Computed values

## SnS-type single-layer PbSnSSe (top sublayer Sn + Se, bottom sublayer Pb + S), concerted switching of the whole cell at fixed lattice vectors, s the path length through all atomic coordinates
r2SCAN+rVV10 results
remark: not checked against measurements
energy at reaction coordinate s = 0.05 Å with respect to the initial structure: 0.8 meV per 4-atom cell
energy at reaction coordinate s = 0.11 Å with respect to the initial structure: 2.7 meV per 4-atom cell
energy at reaction coordinate s = 0.17 Å with respect to the initial structure: 4.2 meV per 4-atom cell
energy at reaction coordinate s = 0.22 Å with respect to the initial structure: 4.4 meV per 4-atom cell
energy at reaction coordinate s = 0.24 Å with respect to the initial structure: 4.4 meV per 4-atom cell